monoclinic PtCuAl2 (P2/m, No. 10), under biaxial strain of -3% in the (001) plane | EAM (force field) (remark: doubtful: it relaxed to a cell whose proportions differ from the given one's by over 8%) | ΔE vs. the undeformed cell: 21.50 meV per atom | mean in-plane normal stress in the tension-positive convention: -8.201 GPa
TaWS3Se, atomically thin sheet, uniaxial strain of -1% in the sheet plane, transverse to the shortest primitive vector | PET-OMAD-S (machine-learned potential) | ΔE vs. the undeformed cell: 0.926 meV per atom | uniaxial stress (tension positive): -0.984 N/m
ScIn3N4 (Cm), +2.4% biaxial strain in the (001) plane | PBEsol | ΔE vs. the undeformed cell: 10.31 meV per atom | mean in-plane normal stress in the tension-positive convention: 4.577 GPa
Ta2O5 (Cmmm), +1% uniaxial strain along [010] | PET-OMAD-S (machine-learned potential) | ΔE vs. the undeformed cell: 1.064 meV per atom | uniaxial stress (tension positive): 2.470 GPa
cubic BaSnO3 (Pm-3m), +2% biaxial strain in the (111) plane | PET-OMAD-S (machine-learned potential) | ΔE vs. the undeformed cell: 10.09 meV per atom | mean in-plane normal stress in the tension-positive convention: 5.610 GPa
rhombohedral NaNbN2 (R-3m, No. 166), uniaxial [1-100] strain of -1% | MACE-MPA-0 (machine-learned potential) | ΔE vs. the undeformed cell: 1.167 meV per atom | uniaxial stress (tension positive): -3.054 GPa
monoclinic ordered Si0.25Ge1.75Mo (Pm, No. 6), under biaxial strain of +4.5% in the (001) plane | PET-OMAD-S (machine-learned potential) | ΔE vs. the undeformed cell: 61.49 meV per atom | mean in-plane normal stress in the tension-positive convention: 13.31 GPa
tetragonal BaTiO3 (P4mm), +0.5% biaxial strain in the (001) plane | PBEsol+U | ΔE vs. the undeformed cell: 0.531 meV per atom | mean in-plane normal stress in the tension-positive convention: 1.457 GPa
SiO2 (P6222), +3% uniaxial strain along [1-100] | CHGNet 0.3.0 (machine-learned potential) | ΔE vs. the undeformed cell: 4.181 meV per atom | uniaxial stress (tension positive): 3.296 GPa
NiAs-type SnCu (P6_3/mmc, No. 194), uniaxial [0001] strain of +1.5% | PBE (remark: doubtful) | ΔE vs. the undeformed cell: 1.761 meV per atom
Zr5AgSb3 (P63/mcm), +0.8% uniaxial strain along [11-20] | PET-OMat-S (machine-learned potential) | ΔE vs. the undeformed cell: 0.671 meV per atom | uniaxial stress (tension positive): 1.268 GPa
rhombohedral CuAlC2O6 (R-3, No. 148), under biaxial strain of -1.5% in the (0001) plane | MACE-MPA-0 (machine-learned potential) | ΔE vs. the undeformed cell: 3.682 meV per atom | mean in-plane normal stress in the tension-positive convention: -4.137 GPa
orthorhombic Mg4HfTiO8 (P222_1, No. 17), +2.4% biaxial (001) strain at constant perpendicular cell length | SevenNet-0 (machine-learned potential) | ΔE vs. the undeformed cell: 12.28 meV per atom | mean in-plane normal stress in the tension-positive convention: 6.769 GPa
vacancy-ordered double perovskite cesium hexachlorotellurate(IV), uniaxial [110] strain of -1.5% | PBEsol | ΔE vs. the undeformed cell: 0.385 meV per atom | uniaxial stress (tension positive): -0.269 GPa
monoclinic GeSiN2O (Cm, No. 8), uniaxial [001] strain of -2.4% | PBEsol | ΔE vs. the undeformed cell: 6.266 meV per atom | uniaxial stress (tension positive): -6.249 GPa
InN (F-43m), -1.5% biaxial strain in the (001) plane | PBE | ΔE vs. the undeformed cell: 3.142 meV per atom | mean in-plane normal stress in the tension-positive convention: -2.053 GPa